First-principles data

compound & symmetry & case & method & cell parameter a [Å] & length of lattice vector c [Å] & ⟨dNN⟩ (dopant site, 13-fold coordination) [Å] & relative change in volume per atom [%] \\
\hline
hexagonal Zr5Al4 & No. 193 & Zn(Al) center (13-fold site), on 1 of 16 sublattice sites & r2SCAN & 8.426 & 5.790 & 3.133 & -0.256 \\